First-principles data

rhombohedral CsAcOSe in No. 160 by PBEsol (remark: doubtful: the cell is unstable against strain in DFT) => elastic constant C11 81.67 GPa, elastic constant C12 31.10 GPa, elastic constant C13 5.59 GPa, elastic constant C33 53.68 GPa, elastic constant C44 -7.40 GPa
hexagonal Ti2BP in No. 194 by PBEsol => elastic constant C33 331.2 GPa, elastic constant C44 160.2 GPa, Poisson's ratio (Hill average) 0.242, longitudinal speed of sound in a polycrystal 8.408 km/s, transverse speed of sound in a polycrystal 4.902 km/s, elastic Debye temperature 687.4 K
tetragonal Ga5P2As3 in No. 119 by r2SCAN => volume 21.7 Å³ per atom
trigonal In2Ga2NSb3 in No. 156, fixed In2Al2NSb3 cell by r2SCAN (remark: without LO-TO splitting) => highest zone-center phonon frequency 504 cm⁻¹
cubic HfZrCo4 in No. 216 by WC => computed band gap 0.00 eV
hexagonal ZrPt6Si4 in No. 187 by MACE-MPA-0 (machine-learned potential) (remark: without LO-TO splitting) => highest zone-center phonon frequency 405 cm⁻¹
trigonal Ba2SH2 in No. 164 by SevenNet-0 (machine-learned potential) (remark: without LO-TO splitting) => highest zone-center phonon frequency 743 cm⁻¹
cubic Ti4Pt4Si3Ge in No. 215 by r2SCAN => bulk modulus 177 GPa
BeZnCdS2Se in P21 by HSE06 => longitudinal speed of sound in a polycrystal 5.064 km/s, transverse speed of sound in a polycrystal 2.705 km/s, elastic Debye temperature 329.8 K
MgZr2Zn in P4/mmm by HSE06 => density of states within about 0.2 eV of the Fermi level 0.625 states/eV per atom, shear modulus (Hill average) 25.44 GPa, Young's modulus (Hill average) 69.38 GPa, elastic constant C11 144.5 GPa, elastic constant C12 34.50 GPa, elastic constant C13 79.85 GPa
tetragonal MgCdTe2 in No. 115 by r2SCAN => computed band gap 2.00 eV
monoclinic BiPTe2IBr in No. 6 by LDA => computed band gap 0.46 eV
orthorhombic CaRhZn in No. 74 by r2SCAN => resistivity at 300 K 25.9 μΩ cm
monoclinic Sn2MgO2Cl2 in No. 12 by rVV10 (remark: without LO-TO splitting) => highest zone-center phonon frequency 479 cm⁻¹
monoclinic HfZrS4 in No. 10, -2.4% (001) biaxial strain by r²SCAN+D3(BJ) => energy relative to the unstrained cell 8.865 meV/atom, mean in-plane stress, positive in tension -2.680 GPa
rhombohedral SrCaS2 in No. 166 by PBEsol+D3(BJ) => volume 23.6 Å³ per atom
Rb2AuBr in R3m by HSE06 => volume 43.8 Å³ per atom
tetragonal SrPd2SiP in No. 107 by r²SCAN+SOC => formation energy -0.87 eV per atom
tetragonal FeInAl2 in No. 139 by r2SCAN (remark: doubtful) => volume 16.3 Å³ per atom
monoclinic Pb2Sn2Se2STe in No. 8 by r²SCAN+rVV10 (remark: doubtful: the gap is so narrow that the bands may be inverted) => mean electron effective mass 0.11 electron masses
orthorhombic W3Ta8Mo in No. 71, P = 4 GPa by LDA => density of states within about 0.4 eV of the Fermi level 0.941 states/eV per atom
hexagonal Mg3Au2Ag3 in No. 189 by PBEsol => volume 17.7 Å³ per atom
hexagonal Hf2TiMnAl3 in No. 183 by r²SCAN+rVV10 (remark: doubtful) => volume 17.1 Å³ per atom
B1 columbium carbide by rev-vdW-DF2 => computed band gap 0.00 eV [measured: band gap = 0 eV (NaCl type, a metal, no gap)]